With CCSD(T)//ωB97X-D3(BJ), we obtain for the abstraction reaction Al(CH3)2Cl + OH → Al(CH2)(CH3)Cl + H2O in the gas phase a reaction enthalpy at 298 K of -83.7 kJ/mol.